Simulation summary

Nickel impurity atoms dissolved in TiRu (#221) (rich limits from the elemental reference phases or the onset of spontaneous vacancy formation, neglecting secondary compound phases) was studied in r2SCAN (remark: this method missed its lab check; this route is in doubt), where its equilibrium activation energy of diffusion by Ru vacancies, from its most stable site (Ru-rich) equals 7.58 eV, its equilibrium activation energy of diffusion by Ti vacancies, from its most stable site (Ru-rich) equals 5.00 eV, its equilibrium activation energy of diffusion by Ru vacancies, from its most stable site (Ti-rich) equals 5.26 eV and its equilibrium activation energy of diffusion by Ti vacancies, from its most stable site (Ti-rich) equals 9.47 eV.
Titanium impurity atoms dissolved in RuSi (#221) (rich limits from the elemental reference phases or the onset of spontaneous vacancy formation, neglecting secondary compound phases) was studied in PBEsol on r²SCAN geometries (remark: the same calculation in r2SCAN missed its lab check; this route is in doubt), where its equilibrium activation energy of diffusion by Ru vacancies, from its most stable site (Ru-rich) equals 7.31 eV and its equilibrium activation energy of diffusion by Ru vacancies, from its most stable site (Si-rich) equals 4.55 eV.
Within optB86b-vdW on r²SCAN geometries, dissolved Re in RuAl (Pm-3m) (rich limits set by the pure elements or spontaneous vacancies, ignoring other compounds) (remark: the same calculation in r2SCAN missed its lab check; this route is in doubt) is found to have an equilibrium activation energy of diffusion by Ru vacancies, from its most stable site (Ru-rich) of 5.25 eV, an equilibrium activation energy of diffusion by Al vacancies, from its most stable site (Ru-rich) of 6.78 eV, an equilibrium activation energy of diffusion by Ru vacancies, from its most stable site (Al-rich) of 2.54 eV and an equilibrium activation energy of diffusion by Al vacancies, from its most stable site (Al-rich) of 9.10 eV.
Within PBEsol on r²SCAN geometries, dissolved Ni in Ru2Al3 (I4/mmm) (rich limits set by the pure elements or spontaneous vacancies, ignoring other compounds) (remark: the same calculation in r2SCAN missed its lab check; this route is in doubt) is found to have an equilibrium activation energy of diffusion by Ru vacancies, from its most stable site (Ru-rich) of 5.48 eV, an equilibrium activation energy of diffusion by Al vacancies, from its most stable site (Ru-rich) of 3.03 eV, an equilibrium activation energy of diffusion by Ru vacancies, from its most stable site (Al-rich) of 3.80 eV and an equilibrium activation energy of diffusion by Al vacancies, from its most stable site (Al-rich) of 6.94 eV.